Calculated properties

[r2SCAN ΔSCF] In-Ga-Zn oxide (amorphous, 3:2:1 metal atomic ratio), metal with a share of the trapped electrons at interstitial H (charge -1; with two electrons trapped on metals) (remark: not checked against measurements; a learned potential made the glass; most sites may ionize in a larger cell; some sites aren't minima in HSE06; some sites include a lasting rearrangement of the glass; most sites are probably less stable than at charge +1): 1σ width of the Ga 2p core-level shift (CLS) distribution for the 5 sites where that species is Ga = 0.35 eV